optB86b-vdW run on parallel-oriented MoSe2 bilayer during a lateral shift of its top layer from AbA BcB to AbA CaC stacking, biaxial strain of +4%, stacking sequence read from the bottom up, capital letters denote anions (remark: not checked against measurements; sensitive to the choice of valence shells) finished: interlayer adhesion energy = 24.63 meV/Å², barrier height along the sliding path = 20.18 meV per unit cell, barrier height per unit area along the sliding path = 1.989 meV/Å², max. interlayer shear stress = 510 MPa
rev-vdW-DF2 run on a bilayer of α-In2Se3 (fourfold side up) on α-In2Se3 (fourfold side down) sliding from AbBcA BcAaB to AbBcA CaBbC stacking, sites lettered from the bottom, anions in capitals (remark: not checked against measurements; sensitive to the choice of valence shells) finished: interlayer binding energy (in AbBcA BcAaB stacking) = 17.98 meV/Å², peak interlayer shear stress (out of AbBcA BcAaB stacking) = 458 MPa
optB86b-vdW run on parallel-oriented MoS2 bilayer during a lateral shift of its top layer from AbA BcB to AbA CaC stacking, biaxial strain of -1%, stacking sequence read from the bottom up, capital letters denote anions (remark: not checked against measurements; sensitive to the choice of valence shells) finished: interlayer adhesion energy = 25.15 meV/Å², barrier height along the sliding path = 14.78 meV per unit cell, barrier height per unit area along the sliding path = 1.743 meV/Å², max. interlayer shear stress = 489 MPa
optB86b-vdW run on SnSe2 monolayer on a polar CuInP2Se6 monolayer, √3×√3/1×1 supercell, twist angle 30°, polar layer strained to match, its polarization pointing away from SnSe2, which is on its Cu-free side (remark: not checked against measurements) finished: interlayer adhesion energy = 20.45 meV/Å², interlayer spacing d (between the facing atomic planes) = 3.020 Å, ΔV (vacuum above minus vacuum below) = -0.437 V
LDA run on 5-layer stack of BN in Ab Bc Ca Ab Ca stacking, bottom-up stacking notation, uppercase anions (remark: not checked against measurements; the LDA lacks long-range dispersion) finished: binding energy per interface between layers = 10.28 meV/Å²
LDA run on a stack of α-In2Se3-type In2S3 (fourfold side down), α-In2Se3-type In2S3 (fourfold side down) and α-In2Se3-type In2S3 (fourfold side up) (bottom to top) in AbBcA BcCaB CbAaC stacking, sites lettered from the bottom, anions in capitals (remark: not checked against measurements; rough, as the gap is nearly or fully closed; the LDA lacks long-range dispersion) finished: binding energy per interface between layers = 10.19 meV/Å²
LDA run on parallel-oriented WSe2 bilayer during a lateral shift of its top layer from AbA BcB to AbA CaC stacking, biaxial strain of +2%, stacking sequence read from the bottom up, capital letters denote anions (remark: not checked against measurements; the LDA lacks long-range dispersion) finished: interlayer adhesion energy = 12.87 meV/Å²
r2SCAN+rVV10 run on stack of α-In2Se3-type Ga2Se3 (fourfold side up), α-In2Se3-type Ga2Se3 (fourfold side down) and α-In2Se3-type Ga2Se3 (fourfold side down) (bottom to top) in AcBbA BaAcB AbBcA stacking, bottom-up stacking notation, uppercase anions (remark: not checked against measurements; rough, as the gap is nearly or fully closed) finished: binding energy per interface between layers = 15.90 meV/Å², electrostatic potential difference (vacuum above minus vacuum below) = -1148.5 mV, 2D polarization Pz (+z upward, normal to the layers) = -10.169 pC/m
LDA run on 4-layer stack of InSe in AbbA CaaC BccB CbbC stacking, bottom-up stacking notation, uppercase anions (remark: not checked against measurements; the LDA lacks long-range dispersion) finished: binding energy per interface between layers = 10.07 meV/Å²
optB86b-vdW run on bilayer of WSSe (S-W-Se from the bottom) on MoSSe (S-Mo-Se from the bottom) sliding from AbA BcB to AbA CaC stacking, stacking sequence read from the bottom up, capital letters denote anions, lattice-matched by strain (remark: not checked against measurements; sensitive to the choice of valence shells) finished: interlayer binding energy (in AbA BcB stacking) = 25.13 meV/Å², sliding barrier (out of AbA BcB stacking) = 18.46 meV per unit cell, sliding barrier per area (out of AbA BcB stacking) = 2.045 meV/Å², E_barrier for sliding from AbA CaC = 12.33 meV per unit cell, peak interlayer shear stress (out of AbA BcB stacking) = 531 MPa
optB86b-vdW run on polar α-In2Se3-type monolayer Ga2Se3 covered with a monolayer of ZrS2, (1×1)/(1×1) heterostructure, polar layer lattice-matched by strain and polarized away from the ZrS2 on its six-coordinate side (remark: not checked against measurements) finished: interlayer adhesion energy = 22.06 meV/Å², interlayer spacing d (between the facing atomic planes) = 3.010 Å
LDA run on a parallel bilayer of HfS2 sliding from AbC AbC to AbC BcA stacking, sites lettered from the bottom, anions in capitals (remark: not checked against measurements; the LDA lacks long-range dispersion) finished: interlayer binding energy (in AbC AbC stacking) = 12.46 meV/Å²
rev-vdW-DF2 run on a bilayer of H-MoSTe (Te-Mo-S from the bottom) on MoSe2 sliding from AbA BaB to AbA CbC stacking, sites lettered from the bottom, anions in capitals, strained to a common lattice (remark: not checked against measurements; sensitive to the choice of valence shells) finished: interlayer binding energy Eb (AbA BaB stacking) = 24.23 meV/Å², E_barrier for sliding from AbA BaB = 40.18 meV per unit cell, E_barrier/area for interlayer sliding from AbA BaB = 4.216 meV/Å², sliding barrier ΔE from the AbA CbC state = 1.34 meV per unit cell, max. interlayer shear stress (initial stacking AbA BaB) = 791 MPa
r2SCAN+rVV10 run on bilayer of H-WSTe (Te-W-S from the bottom) on MoSe2 sliding from AbA BaB to AbA CbC stacking, stacking sequence read from the bottom up, capital letters denote anions, lattice-matched by strain (remark: not checked against measurements) finished: interlayer binding energy Eb (AbA BaB stacking) = 22.98 meV/Å², E_barrier for sliding from AbA BaB = 34.73 meV per unit cell, E_barrier/area for interlayer sliding from AbA BaB = 3.625 meV/Å², sliding barrier ΔE from the AbA CbC state = 1.38 meV per unit cell, max. interlayer shear stress (initial stacking AbA BaB) = 685 MPa
optB86b-vdW run on polar α-In2Se3-type monolayer In2S3 covered with a monolayer of MoSe2, 2×2 on √3×√3 R30°, polar layer lattice-matched by strain and polarized toward MoSe2, contact on its tetrahedral side (remark: not checked against measurements) finished: interlayer adhesion energy = 18.16 meV/Å², interlayer spacing d (between the facing atomic planes) = 3.370 Å
rev-vdW-DF2 run on antiparallel bilayer of PtS2 on GaS sliding from AbbA BaC to AbbA CbA stacking, stacking sequence read from the bottom up, capital letters denote anions, lattice-matched by strain (remark: not checked against measurements; sensitive to the choice of valence shells) finished: interlayer binding energy (in AbbA CbA stacking) = 17.77 meV/Å², sliding barrier (out of AbbA CbA stacking) = 21.63 meV per unit cell, sliding barrier per area (out of AbbA CbA stacking) = 1.956 meV/Å², sliding barrier (out of AbbA BaC stacking) = 12.31 meV per unit cell, peak interlayer shear stress (out of AbbA CbA stacking) = 475 MPa
rev-vdW-DF2 run on a parallel bilayer of WS2 sliding from AbA BcB to AbA CaC stacking, sites lettered from the bottom, anions in capitals (remark: not checked against measurements; sensitive to the choice of valence shells) finished: interlayer adhesion energy = 22.25 meV/Å², barrier height along the sliding path = 15.34 meV per unit cell, barrier height per unit area along the sliding path = 1.762 meV/Å², max. interlayer shear stress = 488 MPa
optB86b-vdW run on HfSe2 bilayer with antiparallel layers shifting laterally from AbC AcB to AbC BaC stacking order, biaxial strain of +2%, stacking sequence read from the bottom up, capital letters denote anions (remark: not checked against measurements; sensitive to the choice of valence shells) finished: interlayer adhesion energy = 20.29 meV/Å², barrier height along the sliding path = 13.61 meV per unit cell, barrier height per unit area along the sliding path = 1.086 meV/Å², max. interlayer shear stress = 250 MPa
r2SCAN+rVV10 run on monolayer H-MoTe2 on a polar monolayer of α-In2Se3, 2×2 on √3×√3 cells, rotated by 30°, the polar layer strained to fit, the polar layer's dipole away from H-MoTe2, which lies on its sixfold side (remark: not checked against measurements; rough, as the gap is nearly or fully closed) finished: interlayer adhesion energy = 15.58 meV/Å², interlayer spacing d (between the facing atomic planes) = 3.610 Å, electron transfer from the polar layer to H-MoTe2 = -10.96 ×10¹² cm⁻²
rev-vdW-DF2 run on antiparallel two-layer stack whose upper SnS2 layer glides over the lower ZrS2 layer from AbC AcB to AbC BaC stacking order, stacking sequence read from the bottom up, capital letters denote anions, lattice-matched by strain (remark: not checked against measurements; sensitive to the choice of valence shells) finished: interlayer binding energy (in AbC AcB stacking) = 18.05 meV/Å², sliding barrier (out of AbC AcB stacking) = 21.95 meV per unit cell, sliding barrier per area (out of AbC AcB stacking) = 1.885 meV/Å², sliding barrier (out of AbC BaC stacking) = 7.77 meV per unit cell, peak interlayer shear stress (out of AbC AcB stacking) = 397 MPa
rev-vdW-DF2 run on parallel bilayer of GaSe-type AlS on H-MoTe2 sliding from AbA BccB to AbA CaaC stacking, stacking sequence read from the bottom up, capital letters denote anions, lattice-matched by strain (remark: not checked against measurements; sensitive to the choice of valence shells) finished: interlayer binding energy (in AbA BccB stacking) = 19.03 meV/Å², sliding barrier (out of AbA BccB stacking) = 19.16 meV per unit cell, sliding barrier per area (out of AbA BccB stacking) = 1.761 meV/Å², sliding barrier (out of AbA CaaC stacking) = 9.36 meV per unit cell, peak interlayer shear stress (out of AbA BccB stacking) = 395 MPa
LDA run on trilayer MoSe2–WSe2–WSe2 stacked AbA–CaC–AcA from the bottom up, stacking sequence read from the bottom up, capital letters denote anions, lattice-matched by strain (remark: not checked against measurements; the LDA lacks long-range dispersion) finished: binding energy per interface between layers = 13.12 meV/Å²
rev-vdW-DF2 run on an antiparallel bilayer of PtS2 on HfS2 sliding from AbC AcB to AbC BaC stacking, sites lettered from the bottom, anions in capitals, strained to a common lattice (remark: not checked against measurements; sensitive to the choice of valence shells) finished: interlayer binding energy (in AbC AcB stacking) = 19.10 meV/Å², sliding barrier (out of AbC AcB stacking) = 20.48 meV per unit cell, sliding barrier per area (out of AbC AcB stacking) = 1.845 meV/Å², sliding barrier (out of AbC BaC stacking) = 10.30 meV per unit cell, peak interlayer shear stress (out of AbC AcB stacking) = 400 MPa
r2SCAN+rVV10 run on a 3-layer stack of GaS in AbbA CaaC AccA stacking, sites lettered from the bottom, anions in capitals (remark: not checked against measurements) finished: binding energy per interface between layers = 15.49 meV/Å², electrostatic potential difference (vacuum above minus vacuum below) = 10.3 mV, 2D polarization Pz (+z upward, normal to the layers) = 0.091 pC/m